Calculated properties

Task: estimate the HISS result for H interstitial near the amorphous Al2O3/amorphous In3GaZn2O8 interface (3.2 Å inside a-Al2O3 from interface 1, coordinated by 1 O (q = +1) or 3 Al (q = -1)) (remark: one site in one model; a metastable level in HSE06; the same calculation in HSE06 missed its lab check).
Answer: 0/-1 CTL referenced to the VBM of amorphous In3GaZn2O8 2.77 eV

Task: estimate the DFT-r2SCAN result for interstitial O near the interface of amorphous HfO2 on amorphous In3GaZn2O8 (2.8 Å into the amorphous HfO2 from interface 1, bonded to 3 Hf + 1 O at charge +2, bonded to 3 Hf at charge -2) (remark: one site in one model; a metastable level in HSE06; the glass itself may hold the carrier; includes a wider rearrangement of the stack; the defect moves or rebonds away from this site; the same calculation in HSE06 missed its lab check).
Answer: -1/-2 CTL referenced to the VBM of amorphous In3GaZn2O8 0.13 eV